DFT results

| compound | symmetry | system | theory | remark | result |
|---|---|---|---|---|---|
| NaPt₃In₅Ga | #164 | - | r²SCAN+rVV10 | - | ΔHf -0.5 eV atom⁻¹ |
| TiVO4(OH) | Pnma | (010) surface | r²SCAN+U+rVV10 | - | surface energy σ 0.6 J/m² |
| ordered CdTe₀.₅S₀.₅ | #115 | - | DFT-HSE06 | - | calculated minimum direct band gap 1.35 eV; calculated Eg (with SOC) 1.12 eV; crystallographic density Dx 5.31 g/cm3; formation energy with respect to competing phases 43 meV/atom |
| Te₂O₅ (ditellurium pentoxide) | #4 | substitutional Sb impurity at the Te site | the study of a defect (r²SCAN, against HSE06's band edges, with one trapped carrier's self-interaction removed) | - | defect formation energy (DFE) with EF at the center of the band gap, under defect-favoring growth conditions 0.66 eV |
| BiPdTe | P63/mmc | (11-21) surface | r²SCAN+rVV10 | perhaps lowered by a distortion | surface energy σ 0.1 J/m² |
| BiRhTi₄Sn₁₄O₄₀ | #1 | - | r²SCANh | - | mean atomic volume 12 Å³ per atom |
| W3NiGa2C | Fd-3m | - | DFT-PBEsol | - | shear modulus 133 GPa; Young's modulus E 344 GPa |
| Er₂Pt₉Ga₃ | #15 | - | DFT-r2SCAN | - | mean atomic volume 17 Å³ per atom |
| Ba3VSe5 | I4/mcm | - | r²SCAN+rVV10 | - | crystallographic density Dx 5.27 g/cm3; formation energy with respect to competing phases 6 meV/atom; cohesive energy per atom 4.68 eV atom⁻¹ |
| MgZnMo₃O₈ | #186 | - | DFT-r2SCAN | - | crystallographic density Dx 5.91 g/cm3; cohesive energy per atom 5.53 eV atom⁻¹ |
| Ba24Rh(BO3)8P7 | P-3m1 | - | DFT-r2SCAN | - | crystallographic density Dx 4.75 g/cm3; formation energy with respect to competing phases 15 meV/atom; cohesive energy per atom 5.51 eV atom⁻¹ |
| Li2PoO4 | P4122 | - | DFT-r2SCAN | - | incompressibility 64 GPa |